DFT results

1. AlAs [F-43m, cubic], slip by 1/2[1-10] on (111), shuffle-type slip, both in-plane axes shortened by 2%: DFT-r2SCAN (remark: not checked against measurements) unstable stacking fault energy (relaxed only along the normal) 1188 mJ/m², fraction of the slip at the energy's maximum (relaxed only along the normal) 0.5, greatest restoring stress (relaxed only along the normal) 10.10 GPa
2. SZn [F-43m, cubic], slip by 1/2[1-10] on (111), shuffle-set slip, ε<sub>zz</sub> = +3% (z along the slip-plane normal), with the work term for the corresponding constant stress: DFT-r2SCAN (remark: not checked against measurements) unstable stacking fault energy (relaxed only along the normal) 960 mJ/m², fraction of the slip at the energy's maximum (relaxed only along the normal) 0.5, greatest restoring stress (relaxed only along the normal) 8.37 GPa
3. GaP [F-43m, cubic], slip by 1/2[1-10] on (111), shuffle set, n = 10×10²⁰ cm⁻³: LDA on r2SCAN geometries (remark: not checked against measurements) unstable stacking fault energy (relaxed only along the normal) 1114 mJ/m²
4. Ge [Fd-3m], slip by 1/2[1-10] on (111), in the glide set: DFT-r2SCAN (remark: not checked against measurements) unstable stacking fault energy (relaxed only along the normal) 3643 mJ/m², fraction of the slip at the energy's maximum (relaxed only along the normal) 0.5, greatest restoring stress (relaxed only along the normal) 38.33 GPa
5. AlRu [Pm-3m, cubic], slip by 1/2[1-11] on (110): PBEsol on r2SCAN geometries (remark: not checked against measurements) unstable stacking fault energy (relaxed only along the normal) 1110 mJ/m², fault energy after the whole slip (relaxed only along the normal) 685 mJ/m²
6. AlCo [Pm-3m, cubic], slip by 1/2[1-11] on (110): RPBE on r2SCAN geometries (remark: not checked against measurements) unstable stacking fault energy (relaxed only along the normal) 1276 mJ/m², fault energy after the whole slip (relaxed only along the normal) 1204 mJ/m²
7. CdS [P63mc], slip by 1/3[-12-10] on (10-10), between atomic planes 2.35 Å apart, under 2% tensile biaxial strain in the plane: LDA on r2SCAN geometries (remark: not checked against measurements) unstable stacking fault energy (also relaxed sideways) 656 mJ/m²
8. B<sub>2</sub>Zr [P6/mmm, hexagonal], slip by 1/3[11-2-3] on (01-11), cut between adjacent atomic planes with a spacing of 1.45 Å: PBEsol on r2SCAN geometries (remark: not checked against measurements) unstable stacking fault energy (relaxed only along the normal) 4474 mJ/m²
9. Os [P6<sub>3</sub>/mmc, hexagonal], slip by 1/3[-12-10] on (10-10), 3% out-of-plane compression, with work against the resulting constant stress counted in the energy: PBEsol on r2SCAN geometries (remark: not checked against measurements) unstable stacking fault energy (also relaxed sideways) 2011 mJ/m²
10. NiAl [Pm-3m], slip by [001] on (110), under 2% tensile biaxial strain in the plane: DFT-r2SCAN (remark: not checked against measurements) unstable stacking fault energy (relaxed only along the normal) 1458 mJ/m², fraction of the slip at the energy's maximum (relaxed only along the normal) 0.5, greatest restoring stress (relaxed only along the normal) 16.28 GPa
11. AsB [F-43m, cubic], slip by 1/2[1-10] on (111), shuffle set, n = 2×10²⁰ cm⁻³: LDA on r2SCAN geometries (remark: not checked against measurements) unstable stacking fault energy (relaxed only along the normal) 2934 mJ/m²
12. B<sub>2</sub>Hf [P6/mmm, hexagonal], slip by [0001] on (11-20), cut between adjacent atomic planes with a spacing of 1.57 Å: PBEsol on r2SCAN geometries (remark: not checked against measurements) unstable stacking fault energy (relaxed only along the normal) 3761 mJ/m²
13. NiSi [Pnma, orthorhombic], slip by [001] on (010), cut between planes with d = 1.67 Å, axes chosen so that c > a > b: RPBE on r2SCAN geometries (remark: not checked against measurements) unstable stacking fault energy (relaxed only along the normal) 1662 mJ/m²
14. CuZn [Pm-3m, cubic], slip by [001] on (110): DFT-r2SCAN (remark: not checked against measurements) unstable stacking fault energy (also relaxed sideways) 443 mJ/m², fraction of the slip at the energy's maximum (also relaxed sideways) 0.74
15. Al<sub>3</sub>Ta [I4/mmm, tetragonal], slip by [010] on (001), cut between adjacent atomic planes with a spacing of 2.13 Å: LDA on r2SCAN geometries (remark: not checked against measurements) unstable stacking fault energy (relaxed only along the normal) 2561 mJ/m²
16. AsIn [F-43m, cubic], slip by 1/2[1-10] on (111), slip between the widely spaced atomic planes (shuffle): HSE06 on r2SCAN geometries (remark: not checked against measurements; the cell has little or no gap) unstable stacking fault energy (relaxed only along the normal) 907 mJ/m²
17. Ge<sub>2</sub>Ti [Fddd, orthorhombic], slip by [010] on (101), cut between planes with d = 1.03 Å, axes chosen so that c > a > b: DFT-r2SCAN (remark: not checked against measurements) unstable stacking fault energy (also relaxed sideways) 1658 mJ/m², fraction of the slip at the energy's maximum (also relaxed sideways) 0.38
18. Si [Fd-3m, cubic], slip by 1/6[11-2] on (111), glide set, 2% biaxial tensile strain in the slip plane: DFT-r2SCAN (remark: not checked against measurements) unstable stacking fault energy (relaxed only along the normal) 1801 mJ/m², fraction of the slip at the energy's maximum (relaxed only along the normal) 0.5, greatest restoring stress (relaxed only along the normal) 26.54 GPa, fault energy after the whole slip (relaxed only along the normal) 80.8 mJ/m²
19. RuTi [Pm-3m, cubic], slip by 1/2[11-1] on (112): LDA on r2SCAN geometries (remark: not checked against measurements) unstable stacking fault energy (relaxed only along the normal) 1728 mJ/m², fault energy after the whole slip (relaxed only along the normal) 1438 mJ/m²
20. NiSi<sub>2</sub> [Fm-3m, cubic], slip by [100] on (001), 1.31 Å between the planes across the cut, both in-plane directions elongated by 2%: DFT-r2SCAN (remark: not checked against measurements) unstable stacking fault energy (also relaxed sideways) 1497 mJ/m², fraction of the slip at the energy's maximum (also relaxed sideways) 0.31
21. Sn [I4<sub>1</sub>/amd, tetragonal], slip by 1/2[1-11] on (110): RPBE on r2SCAN geometries (remark: not checked against measurements) unstable stacking fault energy (relaxed only along the normal) 363 mJ/m²
22. Be [P63/mmc], slip by 1/3[2-1-10] on (0001): PBEsol on r2SCAN geometries (remark: not checked against measurements) unstable stacking fault energy (relaxed only along the normal) 1608 mJ/m²
23. PbSe [Fm-3m, cubic], slip by 1/6[-1-12] on (111): HSE06 on r2SCAN geometries (remark: not checked against measurements; the crystal is soft or unstable, so it depends on the cell's height) unstable stacking fault energy (relaxed only along the normal) 291 mJ/m², fault energy after the whole slip (relaxed only along the normal) 277 mJ/m²
24. InP [F-43m, cubic], slip by 1/2[1-10] on (111), glide set: HSE06 on r2SCAN geometries (remark: not checked against measurements; the cell has little or no gap) unstable stacking fault energy (relaxed only along the normal) 3344 mJ/m²